{"compound": "Fe4Mn3", "space_group": "I4/mmm, No. 139", "method": "r2SCAN", "volume [Å³/atom]": 12.6}
{"compound": "PtSO4", "space_group": "Im-3m", "method": "r2SCAN", "shear modulus [GPa]": 13, "Young's modulus [GPa]": 36}
{"compound": "FeCrP", "space_group": "P-62m, No. 189", "method": "r2SCAN", "energy of formation [eV/atom]": -0.46}
{"compound": "VCr3Ru4Pt3Be3", "space_group": "Pmm2", "method": "r2SCAN", "energy of formation [eV/atom]": -0.30}
{"compound": "Cs2BeMoO4", "space_group": "I-4", "method": "r2SCAN", "density [g/cm³]": 5.30, "cohesive energy [eV/atom]": 4.73}
{"compound": "Co2MoTiGe2 (101)", "space_group": "P-4m2, No. 115", "system": "nonmagnetic calculation", "method": "r²SCAN+rVV10", "remark": "may be polar", "surface energy [J/m2]": 2.60}
{"compound": "TiHfAg2O5", "space_group": "P1, No. 1", "method": "r2SCAN", "density [g/cm³]": 7.12, "energy above competing phases [meV/atom]": 40, "cohesive energy [eV/atom]": 5.83}
{"compound": "RuBaKH6", "space_group": "I-4m2, No. 119", "system": "double counting: following, bands: pbesol, kelvin: 600", "method": "PBEsol+DMFT at 600 K, paramagnetic", "gap of the paramagnet by DMFT [eV]": 1.2, "paramagnet's largest lasting local moment along one axis by DMFT [μB]": 1.05, "largest instantaneous local moment along one axis by DMFT [μB]": 1.49}
{"compound": "Sn4O9P2", "space_group": "I-42m, No. 121", "method": "r²SCAN+rVV10", "mean voltage with Li down to 1.5 V [V]": 2.51, "capacity for Li down to 1.5 V [mAh/g]": 262, "change of volume with Li down to 1.5 V [%]": 18, "share of the capacity that fully reducing Sn could supply [%]": 100}
{"compound": "Al6Fe3MoSi2 (011)", "space_group": "C222, No. 21", "method": "r2SCAN", "work function [eV]": 4.46}
{"compound": "Ni3Pd5Cu4", "space_group": "P4/mmm", "method": "r2SCAN", "density [g/cm³]": 10.45, "energy above competing phases [meV/atom]": 30, "cohesive energy [eV/atom]": 4.22, "states at Fermi level [per eV per atom]": 0.57}
{"compound": "ReSi18N30H11", "space_group": "P1", "method": "r2SCAN", "net moment [μB/atom]": 0.00}
{"compound": "MnGeS3", "space_group": "I-42d, No. 122", "method": "r²SCAN+rVV10", "volume [Å³/atom]": 22.3}
{"compound": "Fe3ZrSi2", "space_group": "P6/mmm, No. 191", "method": "r2SCAN", "net moment [μB/atom]": 0.00}
{"compound": "Zn2ZrS4", "space_group": "P-31m", "method": "r²SCAN+rVV10", "net moment [μB/atom]": 0.00}
{"compound": "Cu4MgY (11-22)", "space_group": "P63mc, No. 186", "method": "r2SCAN", "surface energy [J/m2]": 1.44}